Calculated properties

## RuSe2 (Pa-3)
optB88-vdW results
remark: without LO-TO splitting
highest zone-center phonon frequency: 266 cm-1

## HfCo2 (Fd-3m), at 9 GPa
DFT-PBE results
remark: without LO-TO splitting
highest zone-center phonon frequency: 347 cm-1

## WMo2 (Fmmm), +0.75% biaxial strain in the (001) plane
EAM (force field) results
remark: without LO-TO splitting
highest zone-center phonon frequency: 255 cm-1

## HfSiC$_{2}$ (R3m)
PET-OMat-S (machine-learned potential) results
remark: without LO-TO splitting
highest zone-center phonon frequency: 762 cm-1